Computed values

Compound; Symmetry; Method; Remark; E_f [eV atom⁻¹]
La2OTe2; Ibam; SCAN+rVV10; -; -2.54
BaSrSc2Se6; Cm; DFT (LDA); doubtful: it includes the strain energy of another functional's geometry; -1.60
CaPbScIn; F-43m; SOGGA; -; -0.39
BaPtCu; P-6m2; DFT-r2SCAN; -; -0.51
InGa5N5Sb; P3m1; DFT-r2SCAN; -; -0.31
SrCuNiZn2; Cmcm; DFT-r2SCAN; -; -0.12
CsYSSe; R3m; PET-OMAD-S (machine-learned potential); -; -1.83
Mn3Pb; Fm-3m; MACE-MPA-0 (machine-learned potential); not the ground state; 0.44
Sc6Bi3TeSe2; C2/m; r2SCAN+D3(BJ)-ATM+SOC; -; -1.24
Sc3RhNi2; P4/mmm; MACE-MPA-0 (machine-learned potential); -; -0.67
Ca2HfZrSb3P; Pm; DFT-r2SCAN; -; -1.05
ZrCrAu8; P4/m; r2SCAN+rVV10; -; -0.26
Ba3Zn2Sb4; C2/m; DFT-HSE06; -; -0.90
BeCd3Te2Se2; Cmm2; BEEF-vdW; -; -0.48
Ba2HFBr2; P-4m2; PET-MAD-S 1.6+D3(BJ) (machine-learned potential); -; -2.71
Ba2MgInAu4Zn4; C2/m; DFT-HSE06; -; -0.47